First-principles data

formula, symmetry, theory, volume [Å³ per atom]
Nb2RuS6, Cm, r²SCAN, 19.7